wurtzite BeO (P63mc), averaged over directions
functional: HSE06 (partly with r2SCAN force constants) + Boltzmann transport (3- and 4-phonon scattering)
remark: not checked against measurements
κ$_L$ (300 K, isotopically pure): 391 W m-1 K-1

BN (F-43m), P on B's site, charge +1, 1 unpaired electron, no free-carrier scattering, 1e20 defects/cm³
functional: HSE06 (partly with r2SCAN force constants) + T-matrix and Boltzmann transport
remark: the same calculation in r2SCAN missed its lab check on dopants that give free carriers; leaves out scattering by the defect's spin or reorientation
κ$_{lat}$ at 300 K with the defects modeled as pure mass disorder: 539 W m-1 K-1

cubic diamond (carbon), substitutional vanadium impurity, charge state -1, 2 unpaired electrons, free-carrier scattering neglected, defect concentration 1 × 10²⁰ cm⁻³
functional: HSE06 (partly with r2SCAN force constants) + T-matrix and Boltzmann transport
remark: the same calculation in r2SCAN missed its lab check on dopants that give free carriers; leaves out scattering by the defect's spin or reorientation; from a small supercell, whose images affect the defect strongly
lattice contribution to thermal conductivity at 300 K including boundary scattering with L$_b$ = 20 nm: 62.2 W m-1 K-1
lattice contribution to thermal conductivity at 300 K including boundary scattering with L$_b$ = 100 nm: 163 W m-1 K-1
lattice contribution to thermal conductivity at 300 K including boundary scattering with L$_b$ = 1000 nm: 306 W m-1 K-1

c-indium oxide, P$_{O}$, defect charge +1, P in a relaxed off-site position, scattering by free carriers excluded, 1e20 defects per cm³
functional: r2SCAN + T-matrix and Boltzmann transport
remark: this method missed its lab check on dopants that give free carriers; the defect's scattering is probably a little low
lattice contribution to thermal conductivity at 300 K including boundary scattering with L$_b$ = 20 nm: 3.20 W m-1 K-1
lattice contribution to thermal conductivity at 300 K including boundary scattering with L$_b$ = 100 nm: 4.90 W m-1 K-1
lattice contribution to thermal conductivity at 300 K including boundary scattering with L$_b$ = 1000 nm: 7.94 W m-1 K-1

cubic MgO (magnesium oxide) (No. 225), Au$_{Mg}$, q = -1, defect density 1×10²⁰ cm⁻³, without phonon-carrier scattering
functional: PBEsol (partly with r2SCAN force constants) + T-matrix and Boltzmann transport
remark: the same calculation in r2SCAN missed its lab check on dopants that give free carriers; the defect's scattering is probably a little low; may not be converged in the phonon mesh
lattice thermal conductivity at 300 K with defect scattering from force-constant changes only: 40.2 W m-1 K-1

wurtzite aluminum nitride (No. 186), B$_{N}$, q = +4, B relaxed into a vacancy–B_i-like complex, phonon–electron scattering omitted, n$_{def}$ = 1 × 10^20 cm^-3, directional avg.
functional: HSE06 (partly with r2SCAN force constants) + T-matrix and Boltzmann transport
remark: the same calculation in r2SCAN missed its lab check on dopants that give free carriers; the defect's scattering is probably a little low
lattice contribution to thermal conductivity at 300 K including boundary scattering with L$_b$ = 20 nm: 21.4 W m-1 K-1
lattice contribution to thermal conductivity at 300 K including boundary scattering with L$_b$ = 100 nm: 37.9 W m-1 K-1
lattice contribution to thermal conductivity at 300 K including boundary scattering with L$_b$ = 1000 nm: 64.9 W m-1 K-1

wurtzite ZnO (P63mc), Mo on Zn's site, charge +4, no free-carrier scattering, 1e20 defects/cm³, averaged over directions
functional: HSE06 (partly with r2SCAN force constants) + T-matrix and Boltzmann transport
remark: the same calculation in r2SCAN missed its lab check on dopants that give free carriers; the defect's scattering is probably a little low; the change in the bonds probably reaches beyond the atoms calculated; rough, as an atom is too loosely held to be harmonic
lattice contribution to thermal conductivity at 300 K including boundary scattering with L$_b$ = 20 nm: 6.79 W m-1 K-1
lattice contribution to thermal conductivity at 300 K including boundary scattering with L$_b$ = 100 nm: 9.74 W m-1 K-1
lattice contribution to thermal conductivity at 300 K including boundary scattering with L$_b$ = 1000 nm: 13.2 W m-1 K-1

4H-SiC (P63mc), Ir on Si's site, 4H polytype, hexagonal (h) Si site, charge +1, no free-carrier scattering, averaged over directions
functional: r2SCAN + T-matrix and Boltzmann transport
remark: this method missed its lab check on dopants that give free carriers; the defect's scattering is probably a little low
κ$_L$ at 300 K with 1 × 10¹⁷ defects/cm³: 422 W m-1 K-1
phonon thermal conductivity at 300 K and a defect density of 1 × 10¹⁸ cm⁻³: 390 W m-1 K-1
300 K lattice thermal conductivity at a defect density of 1E19 cm-3: 297 W m-1 K-1
κ$_L$ at 300 K with 1 × 10²⁰ defects/cm³: 139 W m-1 K-1

zinc-blende Ge$_{0.5}$Si$_{0.5}$, Ta$_{Ge}$, ordered cell, defect charge -1, 2S = 2, no phonon scattering by free carriers
functional: PBEsol (partly with r2SCAN force constants) + T-matrix and Boltzmann transport
remark: the same calculation in r2SCAN missed its lab check on dopants that give free carriers; leaves out scattering by the defect's spin or reorientation; from a small supercell, whose images affect the defect strongly; the real, disordered material conducts heat much less well
κ$_L$ at 300 K with 1 × 10¹⁷ defects/cm³: 107 W m-1 K-1
phonon thermal conductivity at 300 K and a defect density of 1 × 10¹⁸ cm⁻³: 97.9 W m-1 K-1
300 K lattice thermal conductivity at a defect density of 1E19 cm-3: 70.8 W m-1 K-1
κ$_L$ at 300 K with 1 × 10²⁰ defects/cm³: 34.6 W m-1 K-1
lattice thermal conductivity (LTC) with 1 × 10^21 defects/cm^3 at T = 300 K: 12.1 W m-1 K-1

α-alumina (No. 167), Pd$_{Al}$, +1 charge state, excluding phonon scattering by free carriers, isotropic average
functional: HSE06 (partly with r2SCAN force constants) + T-matrix and Boltzmann transport
remark: the same calculation in r2SCAN missed its lab check on dopants that give free carriers; the defect's scattering is probably a little low
κ$_L$ at 300 K with 1 × 10¹⁷ defects/cm³: 37.3 W m-1 K-1
phonon thermal conductivity at 300 K and a defect density of 1 × 10¹⁸ cm⁻³: 37.2 W m-1 K-1
300 K lattice thermal conductivity at a defect density of 1E19 cm-3: 36.2 W m-1 K-1
κ$_L$ at 300 K with 1 × 10²⁰ defects/cm³: 29.9 W m-1 K-1
lattice thermal conductivity (LTC) with 1 × 10^21 defects/cm^3 at T = 300 K: 15.9 W m-1 K-1

AlSb (F-43m), Te on Sb's site, charge +1, no free-carrier scattering, 1e20 defects/cm³
functional: r2SCAN + T-matrix and Boltzmann transport
remark: this method missed its lab check on dopants that give free carriers; the defect's scattering is probably a little low
lattice thermal conductivity at 300 K with defect scattering from force-constant changes only: 54.3 W m-1 K-1

β-silicon nitride, Be$_{Si}$, defects of charge -2 at 1×10²⁰ cm⁻³, no scattering by free electrons or holes, mean over crystal directions
functional: HSE06 (partly with r2SCAN force constants) + T-matrix and Boltzmann transport
remark: the same calculation in r2SCAN missed its lab check on dopants that give free carriers; the change in the bonds probably reaches beyond the atoms calculated; this method makes the pure crystal's conductivity far too high
κ$_{lat}$ at 300 K with the defects modeled as pure mass disorder: 178 W m-1 K-1

rutile tin dioxide (No. 136), spherical average
functional: PBEsol (partly with r2SCAN force constants) + Boltzmann transport (3- and 4-phonon and isotope scattering)
remark: not checked against measurements
lattice contribution to thermal conductivity at 300 K including boundary scattering with L$_b$ = 20 nm: 10.9 W m-1 K-1
lattice contribution to thermal conductivity at 300 K including boundary scattering with L$_b$ = 100 nm: 20.7 W m-1 K-1
lattice contribution to thermal conductivity at 300 K including boundary scattering with L$_b$ = 1000 nm: 31.7 W m-1 K-1

diamond cubic silicon, Zr$_{Si}$, neutral, Zr relaxed off-center, defect concentration 1 × 10²⁰ cm⁻³
functional: PBEsol (partly with r2SCAN force constants) + T-matrix and Boltzmann transport
remark: the same calculation in r2SCAN missed its lab check; from a small supercell, whose images affect the defect strongly
κ$_{lat}$ at 300 K with the defects modeled as pure mass disorder: 76.0 W m-1 K-1
lattice thermal conductivity at 300 K with defect scattering from force-constant changes only: 64.2 W m-1 K-1

zinc-blende boron arsenide, N$_{As}$, charge state -1, 1 unpaired electron, off-center N, free-carrier scattering neglected, defect concentration 1×10²⁰ cm⁻³
functional: PBEsol (partly with r2SCAN force constants) + T-matrix and Boltzmann transport
remark: the same calculation in r2SCAN missed its lab check on dopants that give free carriers; leaves out scattering by the defect's spin or reorientation; from a small supercell, whose images affect the defect strongly
lattice contribution to thermal conductivity at 300 K including boundary scattering with L$_b$ = 20 nm: 17.4 W m-1 K-1
lattice contribution to thermal conductivity at 300 K including boundary scattering with L$_b$ = 100 nm: 42.7 W m-1 K-1
lattice contribution to thermal conductivity at 300 K including boundary scattering with L$_b$ = 1000 nm: 78.7 W m-1 K-1

wurtzite gallium nitride, V_Ga, -3 charge state, excluding phonon scattering by free carriers, isotropic average
functional: r2SCAN + T-matrix and Boltzmann transport
remark: this method missed its lab check on dopants that give free carriers; the defect's scattering is probably a little low; a lower structure may have been missed; this charge state may not be the stable one
κ$_L$ at 300 K with 1 × 10¹⁷ defects/cm³: 240 W m-1 K-1
phonon thermal conductivity at 300 K and a defect density of 1 × 10¹⁸ cm⁻³: 233 W m-1 K-1
300 K lattice thermal conductivity at a defect density of 1E19 cm-3: 189 W m-1 K-1
κ$_L$ at 300 K with 1 × 10²⁰ defects/cm³: 89.0 W m-1 K-1
lattice thermal conductivity (LTC) with 1 × 10^21 defects/cm^3 at T = 300 K: 28.2 W m-1 K-1

zinc-blende boron phosphide, O$_{P}$, q = -1, O relaxed off-site, no electron–phonon scattering
functional: r2SCAN + T-matrix and Boltzmann transport
remark: this method missed its lab check on dopants that give free carriers
κ$_L$ at 300 K with 1 × 10¹⁷ defects/cm³: 470 W m-1 K-1
phonon thermal conductivity at 300 K and a defect density of 1 × 10¹⁸ cm⁻³: 449 W m-1 K-1
300 K lattice thermal conductivity at a defect density of 1E19 cm-3: 339 W m-1 K-1
κ$_L$ at 300 K with 1 × 10²⁰ defects/cm³: 157 W m-1 K-1
lattice thermal conductivity (LTC) with 1 × 10^21 defects/cm^3 at T = 300 K: 53.3 W m-1 K-1

zinc-blende aluminum arsenide (No. 216), Si$_{i}$, q = +2, defect density 1×10²⁰ cm⁻³, without phonon-carrier scattering
functional: PBEsol (partly with r2SCAN force constants) + T-matrix and Boltzmann transport
remark: the same calculation in r2SCAN missed its lab check on dopants that give free carriers; the defect's scattering is probably a little low
lattice contribution to thermal conductivity at 300 K including boundary scattering with L$_b$ = 20 nm: 5.44 W m-1 K-1
lattice contribution to thermal conductivity at 300 K including boundary scattering with L$_b$ = 100 nm: 10.1 W m-1 K-1
lattice contribution to thermal conductivity at 300 K including boundary scattering with L$_b$ = 1000 nm: 17.4 W m-1 K-1

beta-Ga2O3 (C2/m), vacancy on Ga's site, tetrahedral Ga site, charge -3, no free-carrier scattering, 1e20 defects/cm³, averaged over directions
functional: HSE06 (partly with r2SCAN force constants) + T-matrix and Boltzmann transport
remark: the same calculation in r2SCAN missed its lab check on dopants that give free carriers; the defect's scattering is probably a little low; the change in the bonds probably reaches beyond the atoms calculated; a lower structure may have been missed; this charge state may not be the stable one
lattice contribution to thermal conductivity at 300 K including boundary scattering with L$_b$ = 20 nm: 4.49 W m-1 K-1
lattice contribution to thermal conductivity at 300 K including boundary scattering with L$_b$ = 100 nm: 6.62 W m-1 K-1
lattice contribution to thermal conductivity at 300 K including boundary scattering with L$_b$ = 1000 nm: 9.68 W m-1 K-1

B3 aluminum phosphide, Si$_{P}$, charge state -1, free-carrier scattering neglected
functional: HSE06 (partly with r2SCAN force constants) + T-matrix and Boltzmann transport
remark: the same calculation in r2SCAN missed its lab check on dopants that give free carriers; the defect's scattering is probably a little low; the change in the bonds probably reaches beyond the atoms calculated
κ$_L$ at 300 K with 1 × 10¹⁷ defects/cm³: 105 W m-1 K-1
phonon thermal conductivity at 300 K and a defect density of 1 × 10¹⁸ cm⁻³: 105 W m-1 K-1
300 K lattice thermal conductivity at a defect density of 1E19 cm-3: 103 W m-1 K-1
κ$_L$ at 300 K with 1 × 10²⁰ defects/cm³: 90.4 W m-1 K-1
lattice thermal conductivity (LTC) with 1 × 10^21 defects/cm^3 at T = 300 K: 56.3 W m-1 K-1

zinc-blende GaP (F-43m), Zr on Ga's site, charge +1, no free-carrier scattering, 1e20 defects/cm³
functional: PBEsol (partly with r2SCAN force constants) + T-matrix and Boltzmann transport
remark: the same calculation in r2SCAN missed its lab check on dopants that give free carriers; from a small supercell, whose images affect the defect strongly
κ$_{lat}$ at 300 K with the defects modeled as pure mass disorder: 80.9 W m-1 K-1

ZB gallium arsenide, O$_{As}$, defect charge -1, O in a relaxed off-site position, scattering by free carriers excluded, 1e20 defects per cm³
functional: HSE06 (partly with r2SCAN force constants) + T-matrix and Boltzmann transport
remark: the same calculation in r2SCAN missed its lab check on dopants that give free carriers; from a small supercell, whose images affect the defect strongly
κ$_{lat}$ at 300 K with the defects modeled as pure mass disorder: 39.5 W m-1 K-1

ZnInGaO4 (R3m), Au on Zn's site, ordered model, charge +1, no free-carrier scattering, 1e20 defects/cm³
functional: PBEsol (partly with r2SCAN force constants) + T-matrix and Boltzmann transport
remark: the same calculation in r2SCAN missed its lab check on dopants that give free carriers; the defect's scattering is probably a little low; the real, disordered material conducts heat much less well
κ$_L$ (⊥ c, 300 K): 17.3 W m-1 K-1
c-axis lattice thermal conductivity κ$_L$ at 300 K: 14.5 W m-1 K-1

zinc-blende InP (F-43m), Te on P's site, charge +1, no free-carrier scattering, 1e20 defects/cm³
functional: r2SCAN + T-matrix and Boltzmann transport
remark: this method missed its lab check on dopants that give free carriers
κ$_{lat}$ at 300 K with the defects modeled as pure mass disorder: 32.2 W m-1 K-1